Calculated properties

According to r²SCAN-D4//ωB97X-D3(BJ), dissociative attachment of an electron to an isolated Ir(SiH3) molecule yielding SiH3⁻ and atomic Ir (remark: not checked against measurements) has a thermochemical threshold energy at 0 K of 1.87 eV.
At the B2GP-PLYP-D3(BJ)//ωB97X-D3(BJ) level, the F-loss channel forming ClF3⁻ in DEA to gaseous ClF4 (remark: not checked against measurements) shows a thermochemical threshold energy at 0 K of -3.04 eV.
According to ωB97M-V//ωB97X-D3(BJ), the gas-phase dissociative ionization e⁻ + In(MeCp)Me2 → InMe2⁺ + MeCp + 2 e⁻ (remark: not checked against measurements) has a thermochemical threshold energy at 0 K of 8.32 eV.
At the PBE0-D3(BJ)//ωB97X-D3(BJ) level, the gas-phase dipolar dissociation e⁻ + Fe(CO)3(OH2) → Fe(CO)3⁻ + H2O⁺ + e⁻ (remark: not checked against measurements; a ground state's spin is unsure) shows a thermochemical threshold energy at 0 K of 11.58 eV.
At the B2GP-PLYP-D3(BJ)//ωB97X-D3(BJ) level, the gas-phase dissociative ionization e⁻ + Ti(MeCp)Cl3 → TiCl3 + MeCp⁺ + 2 e⁻ (remark: not checked against measurements; a ground state's spin is unsure) shows a thermochemical threshold energy at 0 K of 11.45 eV.
At the PBE0-D3(BJ)//ωB97X-D3(BJ) level, the gas-phase dissociative electron attachment e⁻ + V(SH)4 → V(SH)3 + SH⁻ (remark: not checked against measurements) shows a thermochemical threshold energy at 0 K of 0.37 eV.
According to r²SCAN-D4//ωB97X-D3(BJ), the gas-phase dissociative ionization e⁻ + InF3(SMe2) → InF3 + Me2S⁺ + 2 e⁻ (remark: not checked against measurements) has a thermochemical threshold energy at 0 K of 9.74 eV.
According to PBE0-D3(BJ)//ωB97X-D3(BJ), the gas-phase ion-pair process e⁻ + Co(CO)(NO)(PF3) → Co(CO)(NO)⁺ + PF3⁻ + e⁻ (remark: not checked against measurements) has a thermochemical threshold energy at 0 K of 8.93 eV.
At the B2GP-PLYP-D3(BJ)//ωB97X-D3(BJ) level, the gas-phase electron-impact dissociative ionization e + WClBr3 → WBr3⁺ + Cl + 2e (remark: not checked against measurements; a ground state's spin is unsure) shows a thermochemical threshold energy at 0 K of 11.83 eV.
At the CCSD(T)//ωB97X-D3(BJ) level, the gas-phase electron-impact dissociative ionization e + GaFCl → GaF⁺ + Cl + 2e (remark: not checked against measurements) shows a thermochemical threshold energy at 0 K of 12.41 eV.
At the B2GP-PLYP-D3(BJ)//ωB97X-D3(BJ) level, the gas-phase electron-impact dissociative ionization GeF2(OH)2 + e⁻ → OH⁺ + GeF2(OH) + 2e⁻ (remark: not checked against measurements) shows a thermochemical threshold energy at 0 K of 17.38 eV.
At the PBE0-D3(BJ)//ωB97X-D3(BJ) level, the gas-phase dissociative ionization e⁻ + InMe2(SH) → InMe2 + SH⁺ + 2 e⁻ (remark: not checked against measurements) shows a thermochemical threshold energy at 0 K of 13.72 eV.
At the PBE0-D3(BJ)//ωB97X-D3(BJ) level, the gas-phase dissociative electron attachment e⁻ + Ni(CO)2(thf) → Ni(CO)2⁻ + THF (thf: tetrahydrofuran) (remark: not checked against measurements; the double hybrid and the other functionals disagree) shows a thermochemical threshold energy at 0 K of 0.06 eV.
According to B2GP-PLYP-D3(BJ)//ωB97X-D3(BJ), the gas-phase DEA channel RuO(OH) + e⁻ → RuO + OH⁻ (remark: not checked against measurements; a ground state's spin is unsure) has a thermochemical threshold energy at 0 K of 2.11 eV.
At the B2GP-PLYP-D3(BJ)//ωB97X-D3(BJ) level, ion-pair production in the gas phase (e + Rh(O)H → RhO⁺ + H⁻ + e) (remark: not checked against measurements) shows a thermochemical threshold energy at 0 K of 10.65 eV.
At the r²SCAN-D4//ωB97X-D3(BJ) level, the gas-phase dissociative ionization e⁻ + BBr3(py) → BBr2(py)⁺ + Br + 2 e⁻ (py: pyridine) (remark: not checked against measurements) shows a thermochemical threshold energy at 0 K of 9.05 eV.
According to CCSD(T)//ωB97X-D3(BJ), ion-pair production in the gas phase (e + TiOI → TiI⁺ + O⁻ + e) (remark: not checked against measurements; some of this molecule's thresholds have a large triples correction) has a thermochemical threshold energy at 0 K of 12.69 eV.
At the CCSD(T)//ωB97X-D3(BJ) level, the gas-phase electron-impact dissociative ionization e + CH2FI → CH2I⁺ + F + 2e shows a thermochemical threshold energy at 0 K of 12.82 eV.
According to CCSD(T)//ωB97X-D3(BJ), ion-pair production in the gas phase (e + RuFCl2 → RuFCl⁺ + Cl⁻ + e) (remark: not checked against measurements) has a thermochemical threshold energy at 0 K of 8.96 eV.
According to ωB97M-V//ωB97X-D3(BJ), the gas-phase dissociative electron attachment e⁻ + BHFCl → BHCl⁻ + F (remark: not checked against measurements) has a thermochemical threshold energy at 0 K of 6.54 eV.
At the r²SCAN-D4//ωB97X-D3(BJ) level, the gas-phase dissociative electron attachment e⁻ + AgCl(N2) → AgCl⁻ + N2 (remark: not checked against measurements) shows a thermochemical threshold energy at 0 K of -0.98 eV.
According to ωB97M-V//ωB97X-D3(BJ), the reaction WBr6(g) + e⁻ → WBr5(g) + Br⁻(g) (remark: not checked against measurements; far from the other functionals) has a thermochemical threshold energy at 0 K of -2.27 eV.
According to ωB97M-V//ωB97X-D3(BJ), the gas-phase dissociative ionization e⁻ + InCl2(OtBu) → InCl2 + OtBu⁺ (rearranged) + 2 e⁻ (remark: not checked against measurements) has a thermochemical threshold energy at 0 K of 8.87 eV.
At the r²SCAN-D4//ωB97X-D3(BJ) level, the gas-phase dissociative electron attachment e⁻ + Ge(tBu)Cl3 → Ge(tBu)Cl2⁻ + Cl (remark: not checked against measurements) shows a thermochemical threshold energy at 0 K of 1.21 eV.
At the ωB97M-V//ωB97X-D3(BJ) level, the gas-phase ion-pair formation e⁻ + AlH(nBu) → AlH⁻ + nBu⁺ (rearranged) + e⁻ (remark: not checked against measurements) shows a thermochemical threshold energy at 0 K of 8.54 eV.
At the r²SCAN-D4//ωB97X-D3(BJ) level, the gas-phase dissociative ionization e⁻ + GeMe2I → GeMe2⁺ + I + 2 e⁻ (remark: not checked against measurements) shows a thermochemical threshold energy at 0 K of 9.87 eV.
At the r²SCAN-D4//ωB97X-D3(BJ) level, the gas-phase ion-pair formation e⁻ + InCpMe → InCp⁺ + CH3⁻ + e⁻ (remark: not checked against measurements) shows a thermochemical threshold energy at 0 K of 8.13 eV.
According to r²SCAN-D4//ωB97X-D3(BJ), the gas-phase electron-impact dissociative ionization e + SiCl(NH2)3 → Si(NH2)3⁺ + Cl + 2e (remark: not checked against measurements) has a thermochemical threshold energy at 0 K of 10.45 eV.
At the PBE0-D3(BJ)//ωB97X-D3(BJ) level, the gas-phase ion-pair formation e⁻ + GaCl(NEtMe) → GaCl⁻ + NEtMe⁺ (rearranged) + e⁻ (remark: not checked against measurements) shows a thermochemical threshold energy at 0 K of 5.82 eV.
According to CCSD(T)//ωB97X-D3(BJ), the gas-phase dissociative electron attachment e⁻ + TaOI2 → TaOI + I⁻ (remark: not checked against measurements; a ground state's spin is unsure) has a thermochemical threshold energy at 0 K of 0.85 eV.
At the CCSD(T)//ωB97X-D3(BJ) level, the gas-phase ion-pair formation e⁻ + CH2ClI → CH2Cl⁺ + I⁻ + e⁻ (remark: not checked against measurements) shows a thermochemical threshold energy at 0 K of 7.83 eV.
At the PBE0-D3(BJ)//ωB97X-D3(BJ) level, the gas-phase dissociative ionization e⁻ + SiH(NiPr2) → Si(NiPr2)⁺ + H + 2 e⁻ (remark: not checked against measurements) shows a thermochemical threshold energy at 0 K of 8.93 eV.